Computed values

1. MgLu3Rh3Zn2 in #38: HSE06 hybrid DFT calculated band gap 0.00 eV